## In3Ga2BN6 (P3m1)
DFT-r2SCAN results
calculated density: 6.340 g/cc
⟨d_NN⟩: 1.911 angstrom
cell length a: 3.286 angstrom
c-axis lattice parameter: 16.21 angstrom
avg. 1NN shell distance (N site): 2.012 angstrom

## Ti4FeRh (P4/mmm)
PET-OMat-S (machine-learned potential) results
volume: 14.8 Å³/atom